Crystal & Space group & Functional & Plasma frequency [eV] & Rms Fermi velocity [×10⁵ m/s] & Resistivity times mean free path [×10⁻¹⁶ Ω m²] & Lowest plasma frequency [eV] & Highest plasma frequency [eV] & Resistivity times mean free path along best axis [×10⁻¹⁶ Ω m²] \\
\hline
CaLaRh$_2$N$_2$ & P$\bar{4}$m2 & r2SCAN & 4.74 & 6.60 & 14.8 & 0.97 & 5.76 & 10.1 \\
SrPdBN & P4/nmm & r2SCAN & 0.73 & 2.53 & 248 & 0.60 & 0.78 & 217 \\
Y3Cu5 & Cmcm & r2SCAN & 3.20 & 3.37 & 18.0 & 2.29 & 4.04 & 12.5 \\
Y3Zn2Al9 & Immm & r2SCAN & 3.93 & 6.53 & 22.7 & 3.63 & 4.43 & 19.2 \\